Calculated properties

Task: estimate the optB88-vdW//rev-vdW-DF2 result for CH3CH2CH* → CH3CH2C* + H* on the Al-terminated Ni2Al3(10-11) surface (remark: not checked against measurements).
Answer: surface reaction energy ΔE, each adsorbate in its own cell -0.43 eV

Q: What does r2SCAN give for interstitial F in amorphous In-Ga-Zn oxide (In:Ga:Zn = 1:1:2) (charge -1, as a fluoride ion, with F bonded to Ga at 1.91 Å, In at 2.22 Å) (remark: a learned potential made the glass)?
A: The ω_max of the defect (harmonic, host fixed) is 421 1/cm and the net charge on that F (Bader partitioning) is -0.78 e.